{"compound": "F-covered AlN(0001) (3 F per 4 topmost Al)", "system": "surface Al atom (bonded to F and 3 N; 1.7 Å below the adsorbate-free surface's top heavy atom; one of 2 alike) beside reacted GaMe3 (split into C2H6Ga (on Al and F) and CH3 (on Al)), adsorbate coverage of 1.00 per nm²", "method": "r²SCAN ΔSCF on r²SCAN+rVV10 geometries", "remark": "its lab check passed, but had no case like this; the slab has an unscreened polarization field; the slab's own field lowers the top's lines by roughly 0.55 eV against the substrate's; other products may be lower", "Al 2p3/2 relative binding energy (substrate line set to zero) [eV]": -0.52, "initial-state component of the Al 2p3/2 binding energy shift with respect to the substrate line [eV]": -0.94}